DFT results

BaAl2O4 [I-4] was studied in r²SCAN, where its in-plane strain for the best match to the Si(001) substrate without symmetry breaking equals 0.5 %, its minimum matching area on Si(001) within 2% lattice mismatch equals 30 Å², its lattice mismatch strain with Si(001) for the best simple match that retains symmetry equals 0.5 % and its in-plane strain for the best simple epitaxial match to the silicon (001) substrate equals 0.5 %. Within r²SCAN, MnFe6PtN2 [#123] is found to have a maximum local magnetic moment of 3.11 Bohr magnetons, a net magnetization of 2.10 T, an abs((N_↑ − N_↓)/(N_↑ + N_↓)) at E_F of 66 % and an energy by which FM order is favored over the best competing order of 20.9 meV per magnetic atom. Within r²SCAN, Co3Al [Fm-3m] is found to have a calculated bandgap energy of 0.00 eV. MnNiZn [#115] was studied in r²SCAN, where its in-plane strain for the best simple symmetry-conserving match to (001)-oriented MgAl2O4 equals 1.6 %. Within r²SCAN, BaCaSiO4 [P3m1] is found to have a formation energy per atom of -3.25 eV/atom. Within r2SCAN+U, BaLaFe2O5 [#123] is found to have a mass density of 6.37 g/cc and a decomposition energy (negative if stable) of 25 meV atom⁻¹. Sr3MoON3F [#160] was studied in HSE06, where its calculated bandgap energy equals 3.27 eV. Within r²SCAN, KCaBi [#129] is found to have an in-plane strain for the best match to the Si(001) substrate without symmetry breaking of 1.0 %, a minimum matching area on Si(001) within 2% lattice mismatch of 30 Å² and an in-plane strain for the best simple epitaxial match to the silicon (001) substrate of 1.0 %. Within r²SCAN, La2NiO4 [I4/mmm] is found to have a formation energy per atom of -2.96 eV/atom. minrecordite CaZn(CO3)2 was studied in HSE06, where its calculated bandgap energy equals 6.18 eV. NaMn2GaO4 [#7] was studied in r²SCAN, where its minimum matching area on Ni(001) within 2% lattice mismatch equals 115 Å² and its in-plane strain for the best simple epitaxial match to the nickel (001) substrate equals 15.6 %. Within r²SCAN, Co5Si2 [#166] is found to have a mass density of 7.86 g/cc, a decomposition energy (negative if stable) of 9 meV atom⁻¹, a cohesive energy per atom of 4.97 eV/atom and a density of states at the Fermi level of 0.61 per eV per atom. Within r²SCAN, Cr3O2 [#66] is found to have a total magnetic moment per atom of 0.00 μ_B/atom. YHSe [P4/nmm] was studied in r²SCAN, where its mass density equals 5.53 g/cc, its decomposition energy (negative if stable) equals 105 meV atom⁻¹ and its cohesive energy per atom equals 4.55 eV/atom. Within r²SCAN, LaMnRuO6 [P312] is found to have a mass density of 5.63 g/cc and a cohesive energy per atom of 5.61 eV/atom. Within r²SCAN, CaMgFeAs2 [P3m1] is found to have a formation energy per atom of -0.77 eV/atom. Mn6NiZnSn [Cm] was studied in r²SCAN, where its formation energy per atom equals -0.07 eV/atom. Within r²SCAN, K6BeMoO3F8 [#156] is found to have an average volume per atom of 16.8 Å3/atom. wurtzite MnO [#186] was studied in PBE+U, where its formation energy per atom equals -2.02 eV/atom. As measured, MnO (cubic, Fm-3m) has a formation enthalpy of -385.1 kJ/mol (298 K). Within r²SCAN, Mn2CoGe2 [#139] is found to have an average volume per atom of 13.6 Å3/atom. Within HSE06, BaSrB2O5 [#140] is found to have a calculated bandgap energy of 5.60 eV. cubic SrCrO3 was studied in r²SCAN, where its in-plane strain for the best match to the Ni(001) substrate without symmetry breaking equals 8.7 %, its minimum matching area on Ni(001) within 2% lattice mismatch equals 163 Å², its lattice mismatch strain with Ni(001) for the best simple match that retains symmetry equals 8.7 % and its in-plane strain for the best simple epitaxial match to the nickel (001) substrate equals 8.7 %. Within r²SCAN, T′-La2CuO4 is found to have a formation energy per atom of -2.87 eV/atom. Within r²SCAN, 9R hexagonal perovskite CsCoF3 is found to have a formation energy per atom of -2.58 eV/atom. Within GGA-PBE, half-Heusler MnNiAs is found to have a formation energy per atom of -0.21 eV/atom. Within r2SCAN+U, Fe2Sc3F15 [#123] is found to have a calculated bandgap energy of 4.21 eV. Mn3Ni4Ga [#123] was studied in r²SCAN, where its formation energy per atom equals -0.32 eV/atom. Cs2MnCl5 [#123] was studied in r2SCAN+U+rVV10, where its calculated minimum direct band gap equals 1.29 eV. Within r2SCAN+U, NaLiFe2O4 [#82] is found to have a calculated minimum direct band gap of 3.51 eV. Within r²SCAN, SrCoO2 [#129] is found to have an average volume per atom of 15.4 Å3/atom. Ba2FeF6 [#139] was studied in r2SCAN+U, where its maximum local magnetic moment equals 3.38 Bohr magnetons, its net magnetization equals 0.00 T and its energy by which FM order is favored over the best competing order equals -31 meV per magnetic atom. In experiments on it, the ordered moment is 3.46 μB (for Fe, 4.2 K). Within r²SCAN, YZnAsO [#166] is found to have a total magnetic moment per atom of 0.00 μ_B/atom.